First-principles data

| formula | symmetry | case | functional | remark | result |
|---|---|---|---|---|---|
| SiF(OH)2 + F⁻ channel of DEA to gaseous SiF2(OH)2 | - | - | ωB97M-V//ωB97X-D3(BJ) | not checked against measurements | thermochemical threshold E_th(0 K) 3.73 eV |
| Si30C10O55H30 supercell representing OSG (SiCOH) with 1 terminal methyl per 3 Si | - | reaction Si-CH3 + H2 → Si-H + CH4 of one molecule with one Si-CH3 bond, pre-reactive complex, one typical scissile bond (1.84 Å), attack at Si bearing 3 O and 1 C, leaving-group C attached to 3 H and 1 Si at 111°, 111° and 111° to the scissile bond | r2SCAN+rVV10 | the glass is a bond-switching model | distance between the attacked Si and the leaving C 1.84 Å; d(Si–H) between the attacked atom and the attacking atom from the molecule 4.49 Å; distance d(H–H) between the molecule's attacking atom and the atom being transferred 0.74 Å; interatomic distance between the departing C and the migrating H 3.38 Å |
| anatase polymorph of TiO2 with 2 In and 1 W incorporated substitutionally at Ti sites for every 8 formula units | - | lowest-energy config. found, stress σ = 0, s.g. P1 | r2SCAN+rVV10 | not checked against measurements | average Ti bond length 1.950 Å; Ti effective coordination number 5.7; average In bond length 2.118 Å; In effective coordination number 5.9; average W bond length 1.901 Å; W effective coordination number 5.8 |
| the gas-phase dissociation C2HF5⁻ (much stretched) → CF3CHF + F⁻ | - | parent molecule: pentafluoroethane | ωB97M-V//ωB97X-D3(BJ) | not checked against measurements; the ion is at best metastable | reaction energy for dissociation at 0 K 0.88 eV |
| amorphous SiO2 of ordinary density, built by bond switching | - | reaction Si-O + H2O → Si-OH + H-O of one molecule with one Si-O bond, at the bond with the lowest transition state found | rev-vdW-DF2 on r2SCAN+rVV10 geometries | barely checked against measurements; the glass is a bond-switching model; probably about 0.2 eV too low, to judge by coupled cluster on molecules; the attacked bond doesn't fully break | activation energy relative to the molecule's lowest-energy state next to the bond 0.84 eV |
| TaC | Fm-3m | W migration by the vacancy mechanism, on Ta's site, paired with a vacancy of Ta | PBEsol on r2SCAN geometries | not checked against measurements; activation energies built on it missed their lab check | migration barrier in all three dimensions 5.32 eV; maximum saddle-point energy of the dopant-moving jumps, with the lowest dopant–vacancy pair as zero 5.05 eV |
| InGaZnO4 | P2/m | vacancy of In next to a vacancy of O, Ga and Zn ordered in rows, charge -1, on the O site with 1 Zn at 1.98 Å and 3 In at 2.15 to 2.17 Å and the In site with 6 O at 2.15 to 2.21 Å, atom: In with 6 O at 2.06 to 2.32 Å, 3.2 Å from the defect | PBEsol ΔSCF on r2SCAN geometries | such values missed their lab check, which had only other elements | In 3d XPS chemical shift vs. the equivalent site in the defect-free crystal -0.76 eV; ΔE_B(In 3d) relative to the perfect-crystal In site average -0.78 eV |
| amorphous In-Ga-O with In:Ga = 2:1 | - | O atom (bonded to 2 In and 2 Ga; 2.44 Å from the defect) at interstitial H (charge +1; as a hydroxyl; nearest metals Ga at 2.4 Å, In at 2.4 Å, Ga at 2.6 Å, Ga at 2.6 Å and In at 2.8 Å) | LAK on r2SCAN geometries | such values missed their lab check; a learned potential made the glass; includes a lasting rearrangement of the glass; the sign means little, as η is near 1 | ¹⁷O C_Q 1.66 MHz |